Computed values

Crystal & Symmetry & System & Method & Remark & Mean atomic volume [Å^3/atom] \\
\hline
K₂La₂BiSb & Imm2 & 1/1 superlattice & MACE-MPA-0 (machine-learned potential) & - & 36 \\
ordered ZnS₀.₂₅Se₀.₂₅Te₀.₅ & P4mm & - & DFT-LDA & doubtful: it relaxed to a cell whose proportions differ from the given one's by over 8% & 20 \\